Calculated properties

| Formula | Space group | Method | Result |
|---|---|---|---|
| tetragonal Ba2In3Mg5 | P-4m2 | r²SCAN | shortest Mg–In distance 2.92 Å; closest In–In contact distance 2.98 Å; closest Mg–Mg contact distance 3.07 Å; shortest Ba–In distance 3.66 Å |
| trigonal AsCl6RbSr | P312 | r2SCAN+rVV10 shifted to the HSE06 gap | refractive index n (λ → ∞) 1.81; electronic dielectric constant 3.28; real part of the complex refractive index at 589 nm 1.87; long-wavelength birefringence 0.017; birefringence Δn at 589 nm 0.020; Abbe no. 19 |
| rhombohedral Cu6F12Rh | R-3 | r2SCAN+U | principal EFG component Vzz at the Cu site 9.10 ×10²¹ V/m²; Cu quadrupolar asymmetry parameter ηQ 0.41; modulus of the copper nuclear quadrupole coupling e²Qq/h 48.4 MHz; position of the highest-frequency peak in the copper NQR spectrum 24.9 MHz; principal EFG component Vzz at the Rh site -1.34 ×10²¹ V/m²; Rh quadrupolar asymmetry parameter ηQ 0.00 |
| monoclinic Ba2Cu3F14Zn | C2/c | r²SCAN | V/N 13 Å³/atom |